clean Si(001)-2×1, strained by +3.0% in its plane, neutral S atom on Si's site, 2.51 nm² cell by RPBE//r2SCAN+rVV10 (remark: r2SCAN+rVV10 missed its lab check; a bare dimer is flat rather than buckled in some state; on this stretched face a flat dimer may be lower; the dopant has lost some of that site's bonds; the reference's carrier lies at the surface, so it depends on that one's depth) => segregation energy from the ninth atomic layer to the top atomic layer (negative if favourable) -2.71 eV, segregation energy from the ninth atomic layer to the third atomic layer (under a dimer row) (negative if favourable) -1.14 eV